DFT results

GaV2O4 (I41/amd) / HSE06 / mean altermagnetic splitting in HSE06: 0.153 eV
Mn2Fe3F15 (#15) / a study of an altermagnet's splitting in HSE06 (with r²SCAN's k-mesh correction) (remark: from a coarse k-mesh) / mean altermagnetic splitting in HSE06: 0.054 eV
TaMo2O6 (#33) / HSE06 / mean altermagnetic splitting in HSE06: 0.016 eV
Ba2Sm2ZnMn2FeO10 (#115) / a study of an altermagnet's splitting in HSE06 (with r²SCAN's k-mesh correction) (remark: from a coarse k-mesh) / mean altermagnetic splitting in HSE06: 0.024 eV
Rb2PdCr2Te4 (#6) / a test of r²SCAN+rVV10's magnetic order (no splitting calculated) (remark: not an altermagnet) / mean altermagnetic splitting in HSE06: 0.000 eV
CuPdO2 (I41/amd) / a test of r²SCAN+U's magnetic order (no splitting calculated) (remark: not an altermagnet) / mean altermagnetic splitting in HSE06: 0.000 eV
tetragonal spinel Cu2GeO4 / a test of r²SCAN+U's magnetic order (no splitting calculated) (remark: not an altermagnet) / mean altermagnetic splitting in HSE06: 0.000 eV
Sc3MoN4 (#13) / a test of r²SCAN's magnetic order (no splitting calculated) (remark: not an altermagnet) / mean altermagnetic splitting in HSE06: 0.000 eV
Gd3Y5O12 (#1) / a test of r²SCAN's magnetic order (no splitting calculated) (remark: not an altermagnet) / mean altermagnetic splitting in HSE06: 0.000 eV
Cm2Zr2O7 (Fd-3m) / HSE06 / mean altermagnetic splitting in HSE06: 0.073 eV
V4Mo2O13 (P1) / a test of r²SCAN+U's magnetic order (no splitting calculated) (remark: not an altermagnet) / mean altermagnetic splitting in HSE06: 0.000 eV
RuXeF7 (#14) / HSE06 (remark: from a coarse k-mesh) / mean altermagnetic splitting in HSE06: 0.002 eV